| Compound | Space group | Case | Functional | Bulk elastic modulus [GPa] |
|---|---|---|---|---|
| Ca2Au3Ga | R-3m, No. 166 | - | DFT (r2SCAN) | 83 |
| Sc4RuCo | I422, No. 97 | at p = 4 GPa | DFT (PBEsol) | 113 |
| La3NiN3 | P4/mmm | - | hybrid DFT (HSE06) | 127 |
| BaTaP2 | R-3m, No. 166 | - | DFT (r2SCAN) | 90 |
| Rb2TeCl4I2 | I4/m | - | DFT (PBEsol) | 9 |
| SnSi3O6 | R3, No. 146 | - | r2SCAN+rVV10 | 65 |
| Mn2CoPb | F-43m, No. 216 | - | DFT (r2SCAN) | 120 |
| Rh3Zn2In | P4/mmm, No. 123 | - | DFT (r2SCAN) | 187 |
| RuAl3 | P6_3/mmc, No. 194 | - | SevenNet-l3i5 (machine-learned potential) | 133 |
| Hf2BiAs | R-3m | - | PET-MAD-S 1.6 (machine-learned potential) | 99 |
| Ni5Cu | P-6m2, No. 187 | - | DFT (r2SCAN) | 194 |
| BaCuPb2 | Cmcm, No. 63 | - | DFT (PBEsol) | 45 |
| Ag5Al6 | Immm, No. 71 | cell parameters taken from Ir5Al6 | DFT (PBEsol) | 204 |
| Hf2TaWCr8 | P-4m2, No. 115 | - | MACE-MPA-0 (machine-learned potential) | 196 |
| NbCo2B4 | Immm, No. 71 | - | DFT (PBEsol) | 309 |
| AuZn2Ag | P4/mmm, No. 123 | - | DFT-LDA | 157 |